Calculations on AlB2-type ZrB2 in P6/mmm (-3% uniaxial strain along [1-100]) with r2SCAN meta-GGA yield an avg. transverse strain ε_T of 0.464 %.